a collision-limit estimate on r2SCAN-D4//PBE0-D3(BJ) predicts that the gas-phase reaction Al(iPr-amd)3 → Al(iPr-amd)2 + iPr-amd (iPr-amd: N,N'-diisopropylacetamidinato) (remark: not checked against measurements) has a log10 of an upper bound on the high-pressure rate constant in s⁻¹ (200 °C) of -25.4, a log10 of an upper bound on the high-pressure rate constant in s⁻¹ (300 °C) of -16.9 and a log10 of an upper bound on the high-pressure rate constant in s⁻¹ (400 °C) of -11.0.